bare Cu(111) as against amorphous TiO₂ with 4.1 × 10¹⁴ OH/cm², initial uptake of HfI4 with no inhibitor, precursor at 10 Pa / transition-state theory on optB88-vdW//r2SCAN+rVV10 (no better than guessing on published processes) (remark: r2SCAN+rVV10 missed its lab check on sticking probabilities; first steps on ideal surfaces, not a film's selectivity; one patch of a glass that a learned potential made; this approach missed its lab check on selectivity; uptake on Cu(111) may be too high; uptake on TiO2 may be too high) / log10 of the uptake rate ratio of Cu(111) to TiO₂ at 150 °C 0.0 / log10 of the uptake rate ratio of Cu(111) to TiO₂ at 250 °C 0.0 / log10 of the uptake rate ratio of Cu(111) to TiO₂ at 350 °C -0.8